Computed values

crystal, symmetry, theory, vibrational free energy (50 K) [meV/atom], vibrational free energy (100 K) [meV/atom], vibrational free energy (200 K) [meV/atom], vibrational free energy (298 K) [meV/atom], vibrational free energy (600 K) [meV/atom], vibrational free energy (1000 K) [meV/atom]
Ni3Ba2F10, "C2/m, monoclinic", r2SCAN+U, 46, 43, 30, 7, -103, -307
Li4Ca3Si2N6, C2/m, r²SCAN, 80, 80, 74, 61, -9, -157
delafossite CrPdO2, -, r2SCAN+U, 71, 70, 62, 47, -34, -197
MnMg3Te4, "Pmn21, orthorhombic", r2SCAN+rVV10, 27, 21, -4, -39, -191, -452
Cr2NiS4, "C2/m, monoclinic", r²SCAN, 45, 43, 32, 11, -94, -291
BiSr4O6, "R-3c, rhombohedral", r²SCAN, 39, 36, 20, -6, -127, -345
NbBO4, I41/amd, r²SCAN, 101, 101, 97, 88, 32, -92
gallium orthovanadate (GaVO4), "C2/m, monoclinic", r²SCAN, 75, 74, 67, 52, -27, -185
YCN2F, "P21/m, monoclinic", r²SCAN, 95, 94, 86, 71, -8, -163
ErRhSn, P-62m, r²SCAN, 21, 15, -11, -48, -207, -478
SnHgTl2Se4, "I-42m, tetragonal", r2SCAN+rVV10, 15, 4, -32, -79, -269, -581
BaCo(SeO3)2, Pnma, r2SCAN+U, 61, 58, 45, 24, -77, -268
Zn2YLaAs2O2, "P4mm, tetragonal", r²SCAN, 38, 34, 17, -11, -137, -362
TiGeTe6, "C2/m, monoclinic", r2SCAN+rVV10, 21, 14, -13, -52, -214, -490
NiNb4Si, "P4/mcc, tetragonal", r²SCAN, 39, 36, 22, -3, -119, -333
InFe2BiO6, "R3, rhombohedral", r2SCAN+U, 58, 56, 46, 28, -66, -247
InCr(BF4)F2, P1, r2SCAN+U, 62, 58, 40, 14, -101, -308
NiTe2, Pa-3, r²SCAN, 22, 17, -8, -44, -198, -463
Al8Cu4Yb, "I4/mmm, tetragonal", r²SCAN, 40, 38, 24, 0.0, -114, -324
ZnCdMg2Se4, "I-42m, tetragonal", r2SCAN+rVV10, 30, 25, 4, -28, -170, -416
La2CoMnO6, P21/c, r2SCAN+U, 59, 57, 47, 30, -63, -242
V2InO6, "P-1, triclinic", r2SCAN+U, 72, 71, 63, 48, -33, -194
TiCa2O4, "Fddd, orthorhombic", r²SCAN, 64, 63, 54, 37, -51, -224
PtSeS, "P3m1, trigonal", r2SCAN+rVV10, 38, 35, 20, -5, -124, -341
Fe3TeO8, "P2, monoclinic", r2SCAN+U, 71, 70, 64, 50, -26, -182
ZrPdGe, Pnma, r²SCAN, 30, 27, 9, -20, -152, -387
trilithium arsenide (Li3As), "P63/mmc, hexagonal", r²SCAN, 50, 48, 37, 16, -85, -278
rhodium orthovanadate (RhVO4), "Cmcm, orthorhombic", r²SCAN, 79, 78, 71, 58, -16, -168
Al2Zr3, "P42/mnm, tetragonal", r²SCAN, 36, 32, 16, -11, -136, -361
Ag2MgSiS4, I-42m, r²SCAN, 40, 36, 17, -12, -141, -369
Mn2Ag2GeS6, "C2/m, monoclinic", r²SCAN, 35, 30, 11, -18, -151, -385
Au2BaSiTe4, "I222, orthorhombic", r2SCAN+rVV10, 19, 9, -24, -68, -248, -547